Task: estimate the hybrid DFT (HSE06) result for a technetium substitutional on silicon (TcSi) in α-quartz silicon dioxide (#154) (net spin moment: 3 μB for charge 0, 4 μB for charge -1) (remark: such energies were too low in their lab check).
Answer: photon energy of vertical emission on electron capture at charge 0, if radiative 1.28 eV, vertical defect-to-conduction-band transition energy, initial charge -1 4.45 eV, classical (Franck-Condon) emission energy for radiative hole capture at charge -1 3.37 eV and Franck-Condon photoionization energy for hole release from charge 0 6.54 eV

Q: What does DFT (r2SCAN) give for a Zn atom (bonded to 6 O; 3.93 Å from the defect) at an O vacancy holding one H (charge -1; as H on metal; the missing O was bonded to 3 In and 1 Zn; nearest metals In at 1.8 Å, In at 2.1 Å, Zn at 2.2 Å, In at 2.3 Å and Ga at 3.2 Å) in amorphous In-Ga-Zn-O (In:Ga:Zn = 2:1:1) (remark: such values missed their lab check; a learned potential made the glass; it may ionize in a larger cell; metals trap two of the electrons, and in HSE06 such forms are almost never as stable as charge +1; the sign means little, as η is near 1)?
A: The C_Q (e²qQ/h) of ⁶⁷Zn is -13.1 MHz and the EFG tensor asymmetry is 0.93.

Task: estimate the HSE06-D3//r2SCAN+rVV10 result for HBr adsorbed on the bare a-HfO2 surface (a = amorphous) (coverage 0.84 per nm², reacted: split into Br (on Hf) and H (on O), 1 Br-H bond opened) (remark: not checked against measurements; one small patch, and a learned potential made the glass; other products may be lower).
Answer: energy change on reactive adsorption of the gas-phase molecule (negative if exothermic) -2.88 eV

Q: What does PBEsol on rescaled r2SCAN geometries give for the C-F pair (interstitial C and F off-centre on a vacant Rh site) in Rh (Fm-3m) (108-site supercell, 2.52 Å apart, sharing no host neighbours, C beside 5 Rh, F beside 4 Rh) (remark: not checked against measurements; may include binding to the vacancy beside F)?
A: The pair binding energy (positive when binding is favorable) is 0.425 eV.

Task: estimate the RPBE//rev-vdW-DF2 result for the reaction SiHCl3* → SiHCl2* + Cl* on Si-terminated IrSi(011) (axes b < a < c) precovered with 3.8 PF3 per nm² (surface cell area 1.57 nm²) (remark: a lower path, on which other bonds change too, may exist; the clean surface's value is doubtful).
Answer: ΔΔE_TS (covered − clean, each vs. gas phase) 1.98 eV

Task: estimate the RPBE result for ruthenium substituting for Al at the Σ3 (112)[1-10] symmetric tilt grain boundary in L1₂ Al3Sc (solute coverage 0.61 atoms/nm²) (remark: not checked against measurements).
Answer: E_seg (best site, relative to the matching site in bulk Al3Sc, negative if bound) -0.14 eV

Task: estimate the r2SCAN ΔSCF on r2SCAN+rVV10 geometries result for a Mn atom (in C5H5Mn; bonded to 5 C, and to Si of the surface) of the adsorbed product of the step Si-H* + MnCp2 → Si-Mn(C5H5)* + CpH on (2×1)-reconstructed Si(100) surface with each dimer atom capped by one H (at a coverage of 0.85/nm²) (remark: not checked against measurements; the product may have lower forms; less sure, as electrons probably drifted into a level that the hole pulls down; about the mean of a spin-split line; less sure for a transition metal in a compound).
Answer: core-level Mn 2p3/2 binding-energy shift (relative to Mn bonded to 8 C in gaseous Mn(MeCp)(CO)3) -0.64 eV and final-state (screening) part of the Mn 2p3/2 shift (relative to Mn bonded to 8 C in gaseous Mn(MeCp)(CO)3) -0.90 eV

Q: What does HISS + transition-state theory with r2SCAN prefactors give for hydrogen interstitial defect in a-In-Y-O, In/Y = 5/1 (site-averaged) (remark: a learned potential made the glass; not checked against measurements; leaves out hops that are too fast for the theory, which lowers the mean)?
A: The log10 of the proton hop rate (s⁻¹) to another O, lowest-barrier hop, charge state +1, 400 °C is 7.7.

Task: estimate the rev-vdW-DF2//r2SCAN+rVV10 result for the reaction Mg(dmae)2* → Mg vacancy + Mg(dmae)2(g) (dmae = 2-dimethylaminoethoxide) at a top Mg atom (originally bonded to 5 Cl) on (10-14) surface of MgCl2 (1.56 nm² surface cell) (remark: not checked against measurements).
Answer: ΔE_des of the etch product 4.38 eV

Q: What does r2SCAN on HSE06 geometries give for the magnesium-beryllium pair (MgC–BeC) in cubic carbon (#227) (charge -1, spin 1/2, about Cs symmetry, nucleus: C with 4 C at 1.53 to 1.55 Å, 2.37 Å from the atom with the most spin) (remark: in a test radical the isotropic part was over 25% off the all-electron value)?
A: The isotropic ¹³C hyperfine coupling constant is 27.4 MHz and the dipolar ¹³C hyperfine coupling constant T (A∥ = a_iso + 2T) is 4.35 MHz.

Q: What does G0W0@ωB97X-D3(BJ)//ωB97X-D3(BJ) give for gaseous Ru(vtms)(CO)4 (name: tetracarbonyl(vinyltrimethylsilane)ruthenium) (remark: not checked against measurements)?
A: The ionisation energy of occupied level 7, counted from the highest, degenerate levels grouped is 11.0 eV, the ionisation energy of occupied level 8, counted from the highest, degenerate levels grouped is 13.6 eV, the ionisation energy of occupied level 9, counted from the highest, degenerate levels grouped is 14.1 eV, the ionisation energy of occupied level 10, counted from the highest, degenerate levels grouped is 14.2 eV, the ionisation energy of occupied level 11, counted from the highest, degenerate levels grouped is 14.3 eV and the ionisation energy of occupied level 12, counted from the highest, degenerate levels grouped is 14.5 eV.

Task: estimate the HSE06 ΔSCF on r2SCAN+rVV10 geometries result for a C atom (bonded to H and 2 C; C-C 1.36 to 1.42 Å; one of 2 alike) of intact adsorbed HfCp(NMe2)3 on adsorbate-free β-Si3N4(0001) (at a coverage of 0.67/nm²) (remark: its lab check passed, but had no case like this; the surface is metastable, as it has a lower form; partly dissociated, with a bond stretched by over 18%; at best metastable, as a reacted form is lower).
Answer: C 1s BE (vs. E_vac of the adsorbate-free surface, one-point calibration to experiment) 289.96 eV

Q: What does r2SCAN+rVV10 give for the polar Pca2₁ phase of ZrO2 with 6.25 cat.% Ge and 6.25 cat.% Sn (zero external stress, one Zr28Ge2Sn2O64 SQS supercell, one domain, index 1 for the long axis and 3 for the polar axis, pointing along P relative to fluorite) (remark: not checked against measurements)?
A: The piezoelectric strain coefficient d33,f of a laterally clamped film, along c is -7.84 pm/V.

Task: estimate the PBEsol on r2SCAN geometries result for an Li atom dissolved interstitially in amorphous Ti42Si8N50 (optimized from starting points in the largest free-volume pockets, avg. over sites) (remark: the same calculation in r2SCAN missed its lab check; a learned potential made the glass; the glass settled further at some sites; single hops understate the barrier to diffusion).
Answer: Em of the easiest single hop 1.30 eV and solution energy at the saddle point of the lowest-barrier hop, relative to bulk Li 0.19 eV

Q: What does hybrid DFT (HSE06) give for La on Zr's site next to Sr on Hf's site in HfZrO4 (Pc) (polar orthorhombic phase, Hf and Zr in alternate (001) planes, charge 0, spin 1/2, about C1 symmetry, nucleus: Zr with 7 O at 2.11 to 2.19 Å, 2.14 Å from the atom with the most spin) (remark: the defect's images may have set the spin's place; the isotropic part is numerically unsure by about 3 MHz; the isotropic part lacks core polarization)?
A: The ⁹¹Zr hyperfine interaction tensor eigenvalue closest to zero is 8.55 MHz, the intermediate-magnitude principal value of the ⁹¹Zr hyperfine tensor is 8.73 MHz and the ⁹¹Zr principal hyperfine coupling constant of largest magnitude is 9.57 MHz.

Task: estimate the DD-RSH-CAM result for an interstitial chlorine atom (Cl_i) in cubic ordered In0.25Al0.75As (#215) (ordered alloy).
Answer: shortest Cl–Al separation, defect charge +1 2.22 Å and shortest Cl–Al separation, defect charge -1 2.39 Å